DFT results

Task: estimate the r²SCAN+SOC result for the orthorhombic InAg2 (010) surface (Pnma, No. 62) (4.2 Å film) (remark: doubtful).
Answer: average DOS within approximately ±0.2 eV of the Fermi level 0.267 states/eV per atom

Task: estimate the PBEsol result for cubic Cr3Ge (Pm-3n, No. 223).
Answer: formation enthalpy -0.17 eV/atom